Calculated properties

formula  symmetry  functional  volume-normalised absorption cross-section of a small spherical particle in water over 400–700 nm [μm²/μm³]  volume-normalised absorption cross-section of a small spherical particle in water over 700–1350 nm [μm²/μm³]
Pt7Cu3  No. 12  DFT-r2SCAN  14  2.3